Crystal	Symmetry	System	Theory	Remark	m_e* [m_0]
ordered Ge1.5Si1.5N4	R3	+1% uniaxial strain along [0001], other dimensions held	GGA-PBE	-	0.33
In8Se5S3	Cm	-	r²SCAN+rVV10	-	0.14
YB3O6	Ibam	-1.2% biaxial strain in the (100) plane	GGA-PBEsol	-	0.84
ordered Sn0.25Si0.75O2	C2/m	-3% biaxial strain in the (010) plane, other dimensions held	r²SCAN	-	0.45
AgAlTe2	I-42d	+1.6% biaxial strain in the (001) plane	PBE+SOC	-	0.09
K2SeBr6	Fm-3m	+2% uniaxial strain along [111]	r²SCAN	doubtful	0.37
ordered Cd0.5Zn0.5Te	P3m1	-	r²SCAN	-	0.12
MgCdScGa3O8	R3m	-	GGA-PBEsol	-	0.27
MgPbZn2Te4	P-4m2	-	PBE+D3	-	0.26
ordered Ge0.6Si0.4	R3m	-1.6% biaxial strain in the (0001) plane	LDA	-	0.25
Sc2In2AlN5	R3m	-2.25% uniaxial strain along [0001]	GGA-PBEsol	-	0.42
ScSi2NbO8	I-4m2	-	GGA-PBEsol	-	1.94
α-PbO2-type GeO2	Pbcn	-	GGA-PBE	-	0.19
InAl2N3	Cc	-2.25% biaxial strain in the (001) plane, other dimensions held	GGA-PBEsol	-	0.25
corundum-type Rh2O3	-	+0.8% biaxial strain in the (0001) plane	r²SCAN	-	2.43
AsI3	R-3	at 1 GPa	rev-vdW-DF2	-	0.39